Calculated properties

CrFe2Rh in I4/mmm | DFT-PBEsol (remark: doubtful) | density of states within about 0.2 eV of the Fermi level: 1.254 states/eV per atom | mean Fermi velocity: 2.683 10⁵ m/s | spin polarisation near the Fermi level: -3.14 % | shear modulus (Hill average): 114.8 GPa | Young's modulus (Hill average): 264.4 GPa | elastic constant C11: 204.6 GPa
Mg3VNi4 in R-3m, #166, -1.6% uniaxial strain parallel to [11-20] | DFT-PBEsol | density of states within about 0.2 eV of the Fermi level: 0.806 states/eV per atom | energy relative to the unstrained cell: 1.455 meV/atom | uniaxial stress, positive in tension: -2.097 GPa
Mo3B4 in Immm, on the lattice of Cr3B4 | DFT-PBEsol | density of states within about 0.2 eV of the Fermi level: 0.333 states/eV per atom
Y2Zr2Rh3 in R-3m | r2SCAN+rVV10 | density of states within about 0.2 eV of the Fermi level: 0.534 states/eV per atom
dihafnium nitride in I4_1/amd, #141, in the Ti2N lattice | MS-PBEl | density of states within about 0.2 eV of the Fermi level: 0.376 states/eV per atom
Pd5Cu3 in P4/mmm, #123, sheared by +0.75% between the [100] and [001] axes | BLYP | density of states within about 0.2 eV of the Fermi level: 0.975 states/eV per atom
NbCu2 in Fd-3m, #227 | DFT-HSE06 | density of states within about 0.2 eV of the Fermi level: 0.517 states/eV per atom | spin polarisation near the Fermi level: -43.75 % | shear modulus (Hill average): 59.17 GPa | Young's modulus (Hill average): 158.0 GPa | elastic constant C11: 261.6 GPa | elastic constant C12: 108.8 GPa
LaSnAgN in Cmcm, #63 | DFT-PBEsol | density of states within about 0.2 eV of the Fermi level: 0.486 states/eV per atom
Mn5Co in Pmmm, #47 | DFT-r2SCAN | density of states within about 0.2 eV of the Fermi level: 0.917 states/eV per atom
WNbS4 in P-6m2 | r2SCAN+D3(BJ) | density of states within about 0.2 eV of the Fermi level: 0.444 states/eV per atom
FeCo8 in I4/mmm, #139 | vdW-DF-C09 | density of states within about 0.2 eV of the Fermi level: 1.086 states/eV per atom | spin polarisation near the Fermi level: -69.92 % | largest spin moment on one atom: 2.584 μB
MnPt2Co3 in C2/m, #12, uniaxial ε_[010] = +1.5%, ε_⊥ = 0 | DFT-PBEsol | density of states within about 0.2 eV of the Fermi level: 1.500 states/eV per atom | spin polarisation near the Fermi level: -31.79 % | largest spin moment on one atom: 3.015 μB | energy relative to the unstrained cell: 2.049 meV/atom | uniaxial stress, positive in tension: 3.893 GPa